Q: What does r2SCAN+rVV10 give for a surface Cu atom (bonded to 9 Cu, and to O of the adsorbate; 0.1 Å above the adsorbate-free surface's top heavy atom) beside intact adsorbed SiMe3(OMe) on bare Cu(111) surface (coverage 1.14 per nm²)?
A: The shortest Cu–Cu bond is 2.53 angstrom, the longest Cu–Cu bond length is 2.58 angstrom and the r(Cu_surf–O_ads) is 2.38 angstrom.